Simulation summary

Task: estimate the r²SCAN+rVV10 result for Dy6FeSb2 (space group P-62m).
Answer: Dy 5d contribution to N(E_F) in states per eV per Dy atom 0.91, Fe 3d contribution to N(E_F) in states per eV per Fe atom 0.47, Sb 5s contribution to N(E_F) in states per eV per Sb atom 0.011 and Sb 5p contribution to N(E_F) in states per eV per Sb atom 0.13

Q: What does DFT-r2SCAN give for YRhIn (space group #189)?
A: The Y 4d contribution to N(E_F) in states per eV per Y atom is 0.62, the Rh 4d contribution to N(E_F) in states per eV per Rh atom is 0.42, the In 5s contribution to N(E_F) in states per eV per In atom is 0.037 and the In 5p contribution to N(E_F) in states per eV per In atom is 0.55.

Q: What does DFT-r2SCAN give for Na5(CN2)3 (space group #229)?
A: The C 2p contribution to N(E_F) in states per eV per C atom is 0.004 and the N 2p contribution to N(E_F) in states per eV per N atom is 0.82.

Q: What does DFT-r2SCAN give for Sc3CuGe3 (space group #12)?
A: The Sc 3d contribution to N(E_F) in states per eV per Sc atom is 0.78, the Cu 3d contribution to N(E_F) in states per eV per Cu atom is 0.10, the Ge 4s contribution to N(E_F) in states per eV per Ge atom is 0.011 and the Ge 4p contribution to N(E_F) in states per eV per Ge atom is 0.17.